Calculated properties

Q: What does rev-vdW-DF2 give for chemisorbed N on stepped Mo(321) (most favorable site of the most weakly adsorbed atom at a surface coverage of 10.8 N atoms per nm² (6 per supercell), the rest left on the surface)?
A: The z(N) − z(top atoms of clean surface) is -0.99 Å, the shortest N–Mo distance is 1.96 Å, the nearest-neighbor N–N distance between this atom and the rest of the layer is 2.77 Å and the net Bader charge of N is -1.34 e.